Computed values

We ran optB88-vdW on PdPtNi<sub>2</sub>Si<sub>4</sub> [P1, triclinic] (P1 site ordering, fraction of unlike pairs = 67%) (remark: doubtful: it includes the strain energy of another functional's geometry) and found that its energy relative to the Pm order is -1.606 meV/atom.
We ran MS-PBEl on ordered Ta<sub>0.5</sub>Nb<sub>0.5</sub>S<sub>2</sub> [Cm, monoclinic] (remark: doubtful: it includes the strain energy of another functional's geometry) and found that its energy relative to the Pm order is 0.873 meV/atom.
When ZnInGaSnN<sub>4</sub> [Amm2, orthorhombic] (Cm site ordering, fraction of unlike pairs = 50%) is calculated with DFT-PBEsol, the energy relative to the Pm order is 17.03 meV/atom.